Simulation summary

compound & space group & case & theory & result \\
\hline
MnPd$_{5}$S & P4/mmm, No. 123 & - & DFT-r2SCAN & magnetization M 0.00 μ_B/atom \\
CuCd$_{3}$AlTe$_{5}$ & C222$_{1}$, No. 20 & - & r2SCAN+rVV10 & magnetization M 0.00 μ_B/atom \\
ZnSc6S4 & Cmcm & - & DFT-r2SCAN & bulk modulus B$_{0}$ 94 GPa \\
MnZn$_{5}$ & P-62m, No. 189 & - & DFT-r2SCAN & shear modulus 51 GPa; elastic modulus 130 GPa \\
YIn31Se32S16 & Cm & - & HSEsol & E$_{form}$ -0.64 eV per atom \\
(011)-oriented Rb$_{2}$Te$_{3}$ surface & Pnma, No. 62 & - & r2SCAN+rVV10 & E$_{vac}$ − E$_{VBM}$ 3.73 eV \\
(11-1)-oriented indium vanadate-V surface & - & - & r2SCAN+rVV10 & specific surface energy 1.02 J/m^2 \\
Hf$_{3}$TaC$_{4}$ & P4/mmm, No. 123 & - & DFT-r2SCAN & volume per atom 12.1 Å³/atom \\
Si$_{3}$As$_{4}$ & I-42m, No. 121 & - & DFT-HSE06 & calculated E$_{g}$^dir 1.12 eV; calculated SOC-corrected band gap 0.55 eV \\
Hg$_{3}$ZnSe$_{4}$ & I-42m, No. 121 & - & r2SCAN+rVV10 & volume per atom 27.2 Å³/atom \\
Li$_{2}$Mn$_{3}$Si$_{3}$O$_{10}$ & C2/c, No. 15 & - & r2SCAN+U & ρ 3.48 g/cm^3; decomposition energy (negative if stable) 19 meV atom⁻¹ \\
Mn4Cu2Ga2N & P4/mmm & - & DFT-r2SCAN & E$_{form}$ -0.27 eV per atom \\
Cs$_{2}$HfO$_{3}$ & Cmc2$_{1}$, No. 36 & - & DFT-r2SCAN & self-trapped hole (STH) binding energy 0.53 eV; energy of the self-trapped hole level above the valence band maximum 1.27 eV; energy level above the VBM of a hole self-trapped on O 1.27 eV \\
CaMg4Ga2 & Cmmm & interstitial N & DFT-r2SCAN & binding energy (BE) of one additional N atom 1.30 eV; relaxation volume Ω$_{rel}$ of an interstitial nitrogen atom -0.8 Å^3; Δμ$_{tot}$ of the cell upon incorporation of a single N atom 0.00 Bohr magnetons \\
MgSb$_{2}$Te$_{4}$ & R-3m, No. 166 & - & DFT-HSE06 & calculated VBM–CBM gap 0.77 eV \\
CaScAs & I4/mmm, No. 139 & - & DFT-PBEsol & bulk modulus B$_{0}$ 59 GPa \\